DFT results

Crystal; Space group; System; Theory; Remark; Result
tetragonal Ti3NbPd2; No. 123; -; DFT (PBEsol); without LO-TO splitting; top zone-centre optical mode 270 cm⁻¹
NbW; Cmmm; at 10 GPa; HSE06 hybrid DFT; -; "near-Fermi-level density of states (DOS, window half-width ≈ 0.2 eV) 0.554 states/eV per atom; mean Fermi speed 8.282 10⁵ m/s"
rhombohedral Pb4CdS5; No. 166; -; DFT-LDA; doubtful: it includes the strain energy of another functional's geometry; heat of formation -0.60 eV atom⁻¹
rhombohedral SrMgNiGa; No. 160; -; DFT (PBEsol); -; "(ρλ)_avg over directions 14.80 10⁻¹⁶ Ω m²; basal-plane resistivity scaling figure of merit (ρ0λ) 11.25 10⁻¹⁶ Ω m²; ρ0 × λ (∥ c) 40.27 10⁻¹⁶ Ω m²; Poisson's ratio from the Hill-averaged bulk and shear moduli 0.272; longitudinal acoustic velocity (polycrystalline average) 4.118 km s⁻¹; transverse sound velocity vt of the polycrystalline aggregate 2.304 km s⁻¹"
trigonal SiC (silicon carbide); No. 156; -1.5% biaxial strain in the (11-20) plane; BEEF-vdW; -; "E_strained − E_unstrained 8.226 meV/atom; average in-plane stress (tensile positive) -8.489 GPa"
tetragonal WVIr2; No. 123; -; TM; doubtful: the cell isn't fully relaxed; average volume per atom 14.2 Å^3/atom
rhombohedral CaHfO3 (calcium hafnate); No. 148; -; r2SCAN meta-GGA; -; E − E(Imma) 13.47 meV/atom
tetragonal RuO4 (ruthenium(VIII) oxide); No. 121; at 6 GPa; HSE06+D3; -; calculated direct band gap 3.481 eV
monoclinic LaIn2BiTe4; No. 10; -; r2SCAN meta-GGA; -; "distance from tellurium to the closest atom in its first coordination shell 3.202 Å; longest center-to-vertex distance in the Te coordination polyhedron 3.399 Å"
trigonal TiV2CN2; No. 164; -; PET-OMAD-S (machine-learned potential); -; heat of formation -1.24 eV atom⁻¹
Ge3Si2C; I-4m2; +1% biaxial strain in the (001) plane; r2SCAN meta-GGA; -; "lattice parameter a 3.734 Å; c 15.71 Å; crystallographic density Dx 4.339 g/cm³; mean nearest-neighbour (NN) spacing 2.250 Å; distance from carbon to the closest atom in its first coordination shell 2.151 Å; longest center-to-vertex distance in the C coordination polyhedron 2.151 Å"
orthorhombic HfSnGe2O8; No. 65; -; r2SCAN meta-GGA; without LO-TO splitting; top zone-centre optical mode 824 cm⁻¹
orthorhombic NbMo; No. 35; -; DFT (PBEsol); without LO-TO splitting; top zone-centre optical mode 254 cm⁻¹
rhombohedral CdHgS2; No. 160; at 1.5 GPa; r2SCAN+D3(BJ)-ATM; -; average volume per atom 24.8 Å^3/atom
Mn3AuN; P-4m2; -; HSE12s; -; "near-Fermi-level density of states (DOS, window half-width ≈ 0.4 eV) 0.285 states/eV per atom; largest on-site spin moment 4.186 μB"
monoclinic Sn6S3TeSe2; No. 8; -; r2SCAN meta-GGA; -; average volume per atom 27.6 Å^3/atom
cubic BaCaGe2O6; No. 225; -; HSE06 hybrid DFT; -; calculated energy band gap 1.81 eV
AgAl2Se3I; Cm; -; HSE06 hybrid DFT; -; effective mass of electrons 0.21 m0
monoclinic Sr3Mg2As4; No. 12; -; DFT (PBEsol); -; Debye temperature (elastic) 290.5 K
O3-sodium cobalt oxide; No. 166; +1% biaxial strain in the (0001) plane; DFT-LDA; -; "E_strained − E_unstrained 2.233 meV/atom; average in-plane stress (tensile positive) 3.975 GPa"
TaNb2; Cmmm; -; DFT (PBEsol); -; average volume per atom 17.6 Å^3/atom
tetragonal Ti2Ru3Al; No. 123; -; PET-OMat-S (machine-learned potential); -; average volume per atom 14.3 Å^3/atom
trigonal RbScGeCl6; No. 149; -1.5% biaxial strain in the (10-10) plane; HSE06 hybrid DFT; -; "crystallographic density Dx 2.418 g/cm³; mean nearest-neighbour (NN) spacing 2.597 Å; distance from germanium to the closest atom in its first coordination shell 2.620 Å; longest center-to-vertex distance in the Ge coordination polyhedron 2.730 Å; lattice strain perpendicular to the (10-10) planes 1.677 %"
tetragonal SrCu2SiAs; No. 107; on the lattice of SrPd2SiAs; r2SCAN+rVV10; -; near-Fermi-level density of states (DOS, window half-width ≈ 0.2 eV) 0.249 states/eV per atom